Calculated properties

## NaIn(IO3)4 [P21/c]
r²SCAN+rVV10 results
mean Bader charge on sodium atoms: 0.90 e
mean Bader charge on indium atoms: 2.09 e
mean Bader charge on iodine atoms: 2.74 e
mean Bader charge on oxygen atoms: -1.16 e